Computed values

Crystal & Symmetry & Method & Result \\
\hline
Li4CeCu3F12 & Im-3 & r²SCAN+U & Drude plasma energy ħΩ_p 0.14 eV; r.m.s. Fermi speed 0.08 ×10⁵ m/s; interconnect figure of merit ρλ 214 ×10⁻¹⁶ Ω m²; spin polarization of the current -100 % \\
SrMg4ZnIn2 & R-3m & r2SCAN & Drude plasma energy ħΩ_p 4.11 eV; r.m.s. Fermi speed 7.26 ×10⁵ m/s; interconnect figure of merit ρλ 22.8 ×10⁻¹⁶ Ω m²; lowest plasma frequency ωp 2.79 eV; ωp,max 4.63 eV; electrical resistivity times electron mean free path (ρ·λ) for transport along the best axis 19.0 ×10⁻¹⁶ Ω m² \\
Y3ScRu8 & R3m & r2SCAN & Drude plasma energy ħΩ_p 3.62 eV; r.m.s. Fermi speed 3.23 ×10⁵ m/s; interconnect figure of merit ρλ 13.9 ×10⁻¹⁶ Ω m²; lowest plasma frequency ωp 3.21 eV; ωp,max 3.82 eV; electrical resistivity times electron mean free path (ρ·λ) for transport along the best axis 12.5 ×10⁻¹⁶ Ω m² \\
Y5Al2Bi2 & Cmce & r²SCAN+rVV10 & Drude plasma energy ħΩ_p 1.25 eV; r.m.s. Fermi speed 2.35 ×10⁵ m/s; interconnect figure of merit ρλ 81.5 ×10⁻¹⁶ Ω m²; lowest plasma frequency ωp 0.83 eV; ωp,max 1.54 eV; electrical resistivity times electron mean free path (ρ·λ) for transport along the best axis 54.2 ×10⁻¹⁶ Ω m² \\
LaMg2GaN & Cmcm & r2SCAN & Drude plasma energy ħΩ_p 3.89 eV; r.m.s. Fermi speed 7.37 ×10⁵ m/s; interconnect figure of merit ρλ 26.7 ×10⁻¹⁶ Ω m²; lowest plasma frequency ωp 0.94 eV; ωp,max 5.28 eV; electrical resistivity times electron mean free path (ρ·λ) for transport along the best axis 15.7 ×10⁻¹⁶ Ω m² \\
CaCr2As2 & I4/mmm & r2SCAN & Drude plasma energy ħΩ_p 3.30 eV; r.m.s. Fermi speed 4.06 ×10⁵ m/s; interconnect figure of merit ρλ 19.0 ×10⁻¹⁶ Ω m²; lowest plasma frequency ωp 2.37 eV; ωp,max 3.68 eV; electrical resistivity times electron mean free path (ρ·λ) for transport along the best axis 15.0 ×10⁻¹⁶ Ω m² \\
Ti6O7 & P-1 & r²SCAN+U & Drude plasma energy ħΩ_p 1.62 eV; r.m.s. Fermi speed 2.29 ×10⁵ m/s; interconnect figure of merit ρλ 45.5 ×10⁻¹⁶ Ω m²; lowest plasma frequency ωp 0.67 eV; ωp,max 2.54 eV; electrical resistivity times electron mean free path (ρ·λ) for transport along the best axis 19.6 ×10⁻¹⁶ Ω m² \\
KOs2O8 & P-1 & r²SCAN+rVV10 & Drude plasma energy ħΩ_p 0.58 eV; r.m.s. Fermi speed 0.78 ×10⁵ m/s; interconnect figure of merit ρλ 124 ×10⁻¹⁶ Ω m²; lowest plasma frequency ωp 0.47 eV; ωp,max 0.65 eV; electrical resistivity times electron mean free path (ρ·λ) for transport along the best axis 104 ×10⁻¹⁶ Ω m² \\
HfAgGe & I4/mmm & r2SCAN & Drude plasma energy ħΩ_p 4.06 eV; r.m.s. Fermi speed 7.04 ×10⁵ m/s; interconnect figure of merit ρλ 21.4 ×10⁻¹⁶ Ω m²; lowest plasma frequency ωp 3.45 eV; ωp,max 4.34 eV; electrical resistivity times electron mean free path (ρ·λ) for transport along the best axis 18.9 ×10⁻¹⁶ Ω m² \\
Pd4Au2Sn & P1 & r2SCAN & Drude plasma energy ħΩ_p 4.34 eV; r.m.s. Fermi speed 6.15 ×10⁵ m/s; interconnect figure of merit ρλ 17.1 ×10⁻¹⁶ Ω m²; lowest plasma frequency ωp 3.73 eV; ωp,max 5.14 eV; electrical resistivity times electron mean free path (ρ·λ) for transport along the best axis 13.2 ×10⁻¹⁶ Ω m² \\
Ba3BiO6 & P21/c & r2SCAN & Drude plasma energy ħΩ_p 0.72 eV; r.m.s. Fermi speed 1.02 ×10⁵ m/s; interconnect figure of merit ρλ 105 ×10⁻¹⁶ Ω m²; lowest plasma frequency ωp 0.60 eV; ωp,max 0.82 eV; electrical resistivity times electron mean free path (ρ·λ) for transport along the best axis 92.9 ×10⁻¹⁶ Ω m² \\
Ta3Nb2W3 & Immm & r2SCAN & Drude plasma energy ħΩ_p 6.90 eV; r.m.s. Fermi speed 6.08 ×10⁵ m/s; interconnect figure of merit ρλ 6.80 ×10⁻¹⁶ Ω m²; lowest plasma frequency ωp 5.70 eV; ωp,max 7.71 eV; electrical resistivity times electron mean free path (ρ·λ) for transport along the best axis 5.54 ×10⁻¹⁶ Ω m² \\
Ca3Mg2Ni13 & R-3m & r2SCAN & Drude plasma energy ħΩ_p 3.05 eV; r.m.s. Fermi speed 2.61 ×10⁵ m/s; interconnect figure of merit ρλ 15.6 ×10⁻¹⁶ Ω m²; lowest plasma frequency ωp 2.62 eV; ωp,max 3.25 eV; electrical resistivity times electron mean free path (ρ·λ) for transport along the best axis 14.3 ×10⁻¹⁶ Ω m² \\
Sc4NbN5 & Immm & r2SCAN & Drude plasma energy ħΩ_p 4.16 eV; r.m.s. Fermi speed 6.31 ×10⁵ m/s; interconnect figure of merit ρλ 19.1 ×10⁻¹⁶ Ω m²; lowest plasma frequency ωp 1.41 eV; ωp,max 5.48 eV; electrical resistivity times electron mean free path (ρ·λ) for transport along the best axis 11.7 ×10⁻¹⁶ Ω m² \\
Co4Ni15Zn & P4/mmm & r2SCAN & Drude plasma energy ħΩ_p 5.49 eV; r.m.s. Fermi speed 3.74 ×10⁵ m/s; interconnect figure of merit ρλ 8.87 ×10⁻¹⁶ Ω m²; lowest plasma frequency ωp 5.03 eV; ωp,max 5.71 eV; electrical resistivity times electron mean free path (ρ·λ) for transport along the best axis 7.47 ×10⁻¹⁶ Ω m² \\
LaMg12 & I4/mmm & r2SCAN & Drude plasma energy ħΩ_p 4.12 eV; r.m.s. Fermi speed 6.77 ×10⁵ m/s; interconnect figure of merit ρλ 21.3 ×10⁻¹⁶ Ω m²; lowest plasma frequency ωp 3.37 eV; ωp,max 5.32 eV; electrical resistivity times electron mean free path (ρ·λ) for transport along the best axis 13.8 ×10⁻¹⁶ Ω m² \\
HfPdAu & C2/m & r2SCAN & Drude plasma energy ħΩ_p 4.55 eV; r.m.s. Fermi speed 6.75 ×10⁵ m/s; interconnect figure of merit ρλ 16.5 ×10⁻¹⁶ Ω m²; lowest plasma frequency ωp 4.23 eV; ωp,max 4.74 eV; electrical resistivity times electron mean free path (ρ·λ) for transport along the best axis 15.6 ×10⁻¹⁶ Ω m² \\
Ca2Rh3P3 & Immm & r2SCAN & Drude plasma energy ħΩ_p 2.79 eV; r.m.s. Fermi speed 4.08 ×10⁵ m/s; interconnect figure of merit ρλ 27.4 ×10⁻¹⁶ Ω m²; lowest plasma frequency ωp 1.88 eV; ωp,max 3.68 eV; electrical resistivity times electron mean free path (ρ·λ) for transport along the best axis 16.3 ×10⁻¹⁶ Ω m² \\
Mn2PdTe4 & Fd-3m & r²SCAN+rVV10 & Drude plasma energy ħΩ_p 3.23 eV; r.m.s. Fermi speed 5.11 ×10⁵ m/s; interconnect figure of merit ρλ 26.9 ×10⁻¹⁶ Ω m²; spin polarization of the current 38 % \\
Sr2SeBr2F & Ibam & r²SCAN+rVV10 & Drude plasma energy ħΩ_p 2.80 eV; r.m.s. Fermi speed 7.06 ×10⁵ m/s; interconnect figure of merit ρλ 72.4 ×10⁻¹⁶ Ω m²; lowest plasma frequency ωp 0.05 eV; ωp,max 4.84 eV; electrical resistivity times electron mean free path (ρ·λ) for transport along the best axis 24.3 ×10⁻¹⁶ Ω m² \\
SrLaPt2Ge4 & Amm2 & r2SCAN & Drude plasma energy ħΩ_p 4.41 eV; r.m.s. Fermi speed 6.61 ×10⁵ m/s; interconnect figure of merit ρλ 17.3 ×10⁻¹⁶ Ω m²; lowest plasma frequency ωp 2.46 eV; ωp,max 5.33 eV; electrical resistivity times electron mean free path (ρ·λ) for transport along the best axis 11.9 ×10⁻¹⁶ Ω m² \\
SrPdIn2Sn & I4mm & r2SCAN & Drude plasma energy ħΩ_p 5.17 eV; r.m.s. Fermi speed 8.77 ×10⁵ m/s; interconnect figure of merit ρλ 16.4 ×10⁻¹⁶ Ω m²; lowest plasma frequency ωp 5.10 eV; ωp,max 5.21 eV; electrical resistivity times electron mean free path (ρ·λ) for transport along the best axis 16.4 ×10⁻¹⁶ Ω m² \\
Ca2Pd4Ga3Sn & P-4m2 & r2SCAN & Drude plasma energy ħΩ_p 4.77 eV; r.m.s. Fermi speed 6.08 ×10⁵ m/s; interconnect figure of merit ρλ 14.0 ×10⁻¹⁶ Ω m²; lowest plasma frequency ωp 3.88 eV; ωp,max 5.16 eV; electrical resistivity times electron mean free path (ρ·λ) for transport along the best axis 11.6 ×10⁻¹⁶ Ω m² \\
Zr6NiC4 & Cmcm & r2SCAN & Drude plasma energy ħΩ_p 2.74 eV; r.m.s. Fermi speed 3.80 ×10⁵ m/s; interconnect figure of merit ρλ 26.7 ×10⁻¹⁶ Ω m²; lowest plasma frequency ωp 1.70 eV; ωp,max 3.56 eV; electrical resistivity times electron mean free path (ρ·λ) for transport along the best axis 16.0 ×10⁻¹⁶ Ω m² \\
Li2US3 & C2/m & r2SCAN & Drude plasma energy ħΩ_p 0.52 eV; r.m.s. Fermi speed 1.24 ×10⁵ m/s; interconnect figure of merit ρλ 244 ×10⁻¹⁶ Ω m²; lowest plasma frequency ωp 0.24 eV; ωp,max 0.77 eV; electrical resistivity times electron mean free path (ρ·λ) for transport along the best axis 123 ×10⁻¹⁶ Ω m² \\
Zr2V3Al & R-3m & r2SCAN & Drude plasma energy ħΩ_p 1.73 eV; r.m.s. Fermi speed 1.45 ×10⁵ m/s; interconnect figure of merit ρλ 25.8 ×10⁻¹⁶ Ω m²; lowest plasma frequency ωp 1.62 eV; ωp,max 1.94 eV; electrical resistivity times electron mean free path (ρ·λ) for transport along the best axis 21.2 ×10⁻¹⁶ Ω m² \\
Ho2CdGe2 & P4/mbm & r2SCAN & Drude plasma energy ħΩ_p 2.98 eV; r.m.s. Fermi speed 5.19 ×10⁵ m/s; interconnect figure of merit ρλ 30.3 ×10⁻¹⁶ Ω m²; lowest plasma frequency ωp 2.67 eV; ωp,max 3.51 eV; electrical resistivity times electron mean free path (ρ·λ) for transport along the best axis 20.3 ×10⁻¹⁶ Ω m² \\
Y5Ga2Sn2 & Cmce & r2SCAN & Drude plasma energy ħΩ_p 1.94 eV; r.m.s. Fermi speed 2.82 ×10⁵ m/s; interconnect figure of merit ρλ 40.0 ×10⁻¹⁶ Ω m²; lowest plasma frequency ωp 1.80 eV; ωp,max 2.10 eV; electrical resistivity times electron mean free path (ρ·λ) for transport along the best axis 33.6 ×10⁻¹⁶ Ω m² \\
LaNiGa2Al4 & P4/mmm & r2SCAN & Drude plasma energy ħΩ_p 4.23 eV; r.m.s. Fermi speed 8.00 ×10⁵ m/s; interconnect figure of merit ρλ 23.5 ×10⁻¹⁶ Ω m²; lowest plasma frequency ωp 3.53 eV; ωp,max 4.55 eV; electrical resistivity times electron mean free path (ρ·λ) for transport along the best axis 21.3 ×10⁻¹⁶ Ω m² \\
RhAu2Zn & P4/mmm & r2SCAN & Drude plasma energy ħΩ_p 5.61 eV; r.m.s. Fermi speed 5.99 ×10⁵ m/s; interconnect figure of merit ρλ 10.1 ×10⁻¹⁶ Ω m²; lowest plasma frequency ωp 5.34 eV; ωp,max 5.73 eV; electrical resistivity times electron mean free path (ρ·λ) for transport along the best axis 10.1 ×10⁻¹⁶ Ω m² \\
La3Ir2Ge4 & C2/m & r2SCAN & Drude plasma energy ħΩ_p 2.71 eV; r.m.s. Fermi speed 3.92 ×10⁵ m/s; interconnect figure of merit ρλ 28.3 ×10⁻¹⁶ Ω m²; lowest plasma frequency ωp 2.10 eV; ωp,max 3.01 eV; electrical resistivity times electron mean free path (ρ·λ) for transport along the best axis 24.2 ×10⁻¹⁶ Ω m² \\
Pd4Zn3Al2 & C2/m & r2SCAN & Drude plasma energy ħΩ_p 6.65 eV; r.m.s. Fermi speed 9.46 ×10⁵ m/s; interconnect figure of merit ρλ 11.6 ×10⁻¹⁶ Ω m²; lowest plasma frequency ωp 5.40 eV; ωp,max 7.99 eV; electrical resistivity times electron mean free path (ρ·λ) for transport along the best axis 8.18 ×10⁻¹⁶ Ω m² \\